With HSE, we obtain for Cs2Zn3S4 [Ibam, No. 72] an energy of formation of -1.1 eV/atom.